Computed values

1. L10 NbIr: PBEsol+DMFT calculated band gap 0.00 eV [experiment: NbIr (phase not stated): band gap = 0 eV (a metal, no gap)]
2. Y2ZnIn (space group Fm-3m, #225), neutral hydrogen at an interstitial site, 32-atom supercell, elemental reference states: HSE06 (remark: doubtful: it includes the strain energy of another functional's geometry) energy of formation -0.01 eV
3. ZrTaAg (space group P4/nmm), (100) surface, 8.5 Å film: HSE06 vacuum work function 3.62 eV
4. MgCd4Se2Te3 (space group Cm, #8), (010) facet, 4.5 Å thick film: HSE06 calculated band gap 2.93 eV
5. SrRhGe3 (space group I4mm, #107), (100) facet, 4.4 Å thick film: HISS vacuum work function 3.95 eV
6. Ni3GeSe4 (space group I-42m, #121), (100) facet, 10.7 Å thick film: PBEsol density of electronic states g(E) within roughly 0.2 eV on either side of the Fermi level 0.709 states/eV per atom
7. Hf3ZrN2 (space group P-3m1, #164): HSE06 density of electronic states g(E) within roughly 0.4 eV on either side of the Fermi level 0.479 states/eV per atom
8. WMo3N2 (space group P-4m2, #115), neutral tungsten vacancy, 24 atoms per supercell: r2SCAN density of electronic states g(E) within roughly 0.4 eV on either side of the Fermi level 0.532 states/eV per atom
9. La3PdZn (space group C2/m, #12): r2SCAN density of electronic states g(E) within roughly 0.2 eV on either side of the Fermi level 0.865 states/eV per atom
10. InSbO3 (space group R-3), sheet, 3 layers: r2SCAN E_vac − E_VBM 5.74 eV
11. Y2Pd4Sn (space group R-3m): PET-OMat-S (machine-learned potential) bulk modulus 92 GPa
12. A15 V3Si (space group Pm-3n), Cr substituting for V, 16.7% Cr: HSE06 density of electronic states g(E) within roughly 0.4 eV on either side of the Fermi level 0.765 states/eV per atom
13. LaAu3 (space group P63/mmc): HSEsol calculated band gap 0.00 eV
14. ScBiSe3 (space group P21/m, #11): SevenNet-l3i5 (machine-learned potential) G_H 13.48 GPa, Hill-averaged Young's modulus 35.26 GPa, ν_VRH 0.308, longitudinal sound velocity v_l (polycrystalline) 2.943 km/s, transverse wave speed c_T in a polycrystalline solid 1.550 km/s, θ_D from the mean sound velocity 167.8 K
15. Mg7InCu2Ga2 (space group P1, #1), intermediate pair: r2SCAN+rVV10 density of electronic states g(E) within roughly 0.4 eV on either side of the Fermi level 0.337 states/eV per atom
16. Nb3CN2 (space group P21, #4): r2SCAN+D3(BJ) density of electronic states g(E) within roughly 0.4 eV on either side of the Fermi level 0.331 states/eV per atom
17. Ag3Cu (space group P4/mmm): WC density of electronic states g(E) within roughly 0.2 eV on either side of the Fermi level 0.271 states/eV per atom, average Fermi velocity 10.34 10⁵ m/s
18. PtCu4 (space group I4/mmm, #139), (101) facet, 10.8 Å thick film: HSE12s (remark: doubtful: it includes the strain energy of another functional's geometry) specific surface energy 1.52 J/m^2
19. Ru4Rh3 (space group P63/m), (0001) surface, 10.7 Å film: MS-B86bl density of electronic states g(E) within roughly 0.2 eV on either side of the Fermi level 1.306 states/eV per atom
20. fergusonite LaNbO4, vanadium on the lanthanum site, 1 out of 4: r2SCAN total magnetic moment per cell 2 μB
21. Fe5Pt3 (space group Cmmm, #65), neutral iron vacancy (site 3 of 3), 32 atoms per supercell: PBEsol density of electronic states g(E) within roughly 0.4 eV on either side of the Fermi level 1.011 states/eV per atom, spin polarization around the Fermi energy -33.42 %, total magnetic moment per cell 56.25 μB, largest on-site spin moment 2.846 μB
22. Ti3InN (space group C2/m): PBEsol frequency of the lowest Γ-point optical mode (negative values denote imaginary frequencies) 113.4 cm^-1
23. Ba2LaNbO6 (space group C2/m, #12), sulfur on the oxygen site (5-fold site), 1 out of 24: r2SCAN ΔE_sub 2.94 eV
24. SnAu (space group Pm-3m): r2SCAN density of electronic states g(E) within roughly 0.2 eV on either side of the Fermi level 0.410 states/eV per atom, average Fermi velocity 13.29 10⁵ m/s
25. Mn2Fe2Co3 (space group Imm2, #44), (100) facet, 6.1 Å thick film: PBEsol (remark: doubtful) calculated band gap 0.00 eV
26. AlB3N3As (space group Pm), neutral N vacancy (site 1 of 3), 32-atom cell, from the pure elements: LDA energy of formation 3.63 eV
27. Ti2NbGe2 (space group P4/mbm, #127), neutral germanium vacancy, 40-atom supercell, elemental reference states: vdW-DF-cx (remark: doubtful: it includes the strain energy of another functional's geometry) energy of formation 3.32 eV
28. ZrP2O7 (space group Pnnm, #58), (001) facet, 10.9 Å thick film: HSE03 E_vac − E_VBM 9.13 eV
29. RbNa2P (space group Pmmn): r2SCAN bulk modulus 17 GPa
30. La4Ga2Al (space group R-3m): SevenNet-l3i5 (machine-learned potential) formation enthalpy -0.43 eV atom⁻¹
31. Ca5Zn4Ge (space group P4/mmm, #123), (110) facet, 7.6 Å thick film: LDA (remark: doubtful: it includes the strain energy of another functional's geometry) specific surface energy 1.00 J/m^2
32. Zr2Cu2P3 (space group P-1), neutral Cu vacancy (6-fold site), 28-atom cell, from the pure elements: PBEsol energy of formation 0.48 eV